First-principles data

Within r²SCAN, the (100) surface of Fe4Al3Si (space group P-1, #2) is found to have a WF of 4.4 eV. Within r²SCAN, the (041) surface of Zr2Zn2Al (space group Cmmm) is found to have a WF of 4.0 eV. The (130) surface of Sc3IrO (space group Cmcm, #63) was studied in r2SCAN+rVV10, where its WF equals 3.7 eV. The (11-20) surface of Mn3Fe3Si2 (space group R3m) was studied in r²SCAN, where its WF equals 4.5 eV. The (10-11) surface of nickeline (NiAs) (space group P63/mmc) (no spin) was studied in r2SCAN+rVV10, where its WF equals 5.0 eV. Within r²SCAN, the (001) surface of Mn4Rh3Ga2 (space group P-1, #2) is found to have a WF of 4.2 eV. Within r²SCAN, the (111) surface of RhCuBe2 (space group P4/mmm) is found to have a WF of 5.0 eV. Within r²SCAN, the (310) surface of CdO (space group Pm-3m) is found to have a WF of 4.9 eV. Within r²SCAN, the (110) surface of Pa2Mo (space group I4/mmm, #139) is found to have a WF of 3.6 eV. Within r²SCAN, the (010) surface of Ca6PtAg5 (space group Cmmm) is found to have a WF of 2.9 eV. Within DFT-LDA, the (001) surface of Ni3Pt4Ga (space group I4/mmm) is found to have a WF of 4.8 eV. The (11-20) surface of Ca2Zn7 (space group R-3m, #166) was studied in r²SCAN, where its WF equals 3.8 eV. The (310) surface of FeCo4Ga (space group C2/m, #12) was studied in r²SCAN, where its WF equals 4.8 eV. Within r²SCAN, the (110) surface of PmIrSi2 (space group Cmcm, #63) is found to have a WF of 3.2 eV. The (103) surface of Ti6ON2 (space group Pnnm, #58) was studied in r²SCAN, where its WF equals 3.1 eV. Within r²SCAN, the (20-1) surface of Cu7Au5 (space group C2/m, #12) is found to have a WF of 4.8 eV. Within r²SCAN, the (015) surface of Pd4Au (space group Immm, #71) is found to have a WF of 5.2 eV. Within r²SCAN, the (101) surface of TaCo4Al3 (space group I4/mmm, #139) is found to have a WF of 4.5 eV. Within r²SCAN, the (100) surface of LaPt2Si2 (space group P4/nmm, #129) is found to have a WF of 4.0 eV. Within GGA-PBEsol, the (130) surface of La2Pd4Al3 (space group Cmce, #64) is found to have a WF of 3.5 eV. The (010) surface of NpTe3 (space group Cmcm) was studied in r2SCAN+rVV10, where its WF equals 5.0 eV. Within r²SCAN, the (102) surface of Hf3OsCu2 (space group P4/mmm, #123) is found to have a WF of 3.9 eV. Within r²SCAN, the (112) surface of NbMnP (space group Pnma, #62) is found to have a WF of 4.2 eV. The (041) surface of Zr5Rh2In4 (space group Pbam) was studied in r²SCAN, where its WF equals 4.0 eV. The (11-20) surface of NiAs-type RhTe was studied in r2SCAN+rVV10, where its WF equals 4.7 eV. Within r²SCAN, the (010) surface of Zr2TiN3 (space group Immm, #71) is found to have a WF of 2.3 eV. Within r2SCAN+rVV10, the (120) surface of Pt2CdSb (space group Pbcm) is found to have a WF of 4.6 eV. Within r²SCAN, the (331) surface of Ni2CuIn (space group Fm-3m, #225) (no spin) is found to have a WF of 4.5 eV. Within r²SCAN, the (0001) surface of MnNb4S8 (space group P63/mmc, #194) is found to have a WF of 4.5 eV. Within r²SCAN, the (310) surface of Y2MgGe2 (space group P4/mbm, #127) is found to have a WF of 3.6 eV. Within r²SCAN, the (001) surface of Pt5ZnAs (space group P4/mmm) is found to have a WF of 5.3 eV. The (40-3) surface of Mg2Al7 (space group C2/m) was studied in r²SCAN, where its WF equals 4.1 eV.